DFT results

When the etch step *AlF2 + HF(g) → *AlF2-F + H (on 1 N) (HF splitting its H-F bond) on AlN(0001), with three F for every four top Al atoms (A_cell = 1.00 nm²) is calculated with r2SCAN+rVV10 (remark: one edge is a state of the slab's back; the polar slab has an unscreened field), the vacuum-aligned HOMO level of the starting slab is -8.38 eV and the vacuum-aligned LUMO level of the starting slab is -4.91 eV.